{"compound": "p(2×2) asymmetric-dimer reconstruction of clean Si(100)", "system": "I atom (bonded to Si of the surface) of reacted HI (split into I (on Si) and H (on Si)), areal coverage of 0.85 per square nanometer", "method": "PBEsol ΔSCF on r2SCAN+rVV10 geometries", "remark": "its lab check passed, but had no case like this; other products may be lower", "binding energy E_b of the iodine 3d5/2 level with respect to the vacuum level of the surface without adsorbates (calibrated to one measured line) [eV]": 624.53}
{"compound": "alpha-Al2O3", "space_group": "R-3c", "system": "Pt interstitial defect, most stable configuration of each charge state", "method": "hybrid DFT (HSE06)", "remark": "not checked against measurements", "relaxation volume in charge state +2 with the Fermi level at the valence band maximum [Å3]": 20.8, "V_rel (q = +2, E_F = CBM) [Å3]": 37.2, "biaxial strain coefficient of the formation energy ((001) plane, tensile strain positive) in charge state +2, Fermi energy at the valence-band maximum [meV/%]": -242, "strain sensitivity of the defect formation energy under [100] uniaxial tensile stress, signed minimum over orientations (q = +2, Fermi level at VBM) [meV/%]": -144, "maximum strain derivative of the defect formation energy over orientations, uniaxial tension along [100], charge state +2, Fermi level at the VBM [meV/%]": -43}
{"compound": "fcc Cu(111) / Sc-terminated CrB-type ScSi(010) junction", "system": "from bottom to top, interface supercell of 16:6 surface cells, strain no more than 0.9%, close-packed rows 5° off those of the crystal before", "method": "DFT-PBEsol", "remark": "the same calculation in r2SCAN missed its lab check; an idealized interface", "interfacial work of adhesion, ScSi overlayer on Cu [J/m^2]": 2.17}
{"compound": "reaction Ti(N(CH3)2)2(CH3)Cl* → Ti(N(CH3)2)2Cl* + CH3* on Al-terminated Al3Ti(110)", "method": "harmonic transition-state theory on RPBE//rev-vdW-DF2", "log10(k_f/s⁻¹) at 200 °C": 10.0, "log10(k_f/s⁻¹) at 300 °C": 10.6, "log10(k_f/s⁻¹) at 400 °C": 11.0, "log10 of the reverse rate coefficient in s⁻¹ per surface site at 300 °C, for unit coverages of the reacting species": 3.2}